wz-GaN with a cation-site Dy concentration of 16.7%, fully relaxed, one Ga40Dy8N48 SQS, lowest unconstrained polarization switching pathway found for 48 f.u. / LDA (remark: not checked against measurements) / energy barrier to polarisation reversal, ΔE_b: 93.4 meV per formula unit